When the extrinsic Frank partial in GaSb [F-43m] (Burgers vector b = 1/3⟨111⟩, dislocation line ∥ ⟨110⟩, stacking fault plane (111), most stable core found, periodic dipole array, core–core distance 22 Å) is calculated with r2SCAN (remark: not checked against measurements; the cell has little or no gap, so it may not be converged), the core energy (core radius b, mean of the Ga and Sb cores) is 0.632 eV/Å and the line energy (core, elastic and stacking fault parts, mean of the Ga and Sb cores) is 0.836 eV/Å.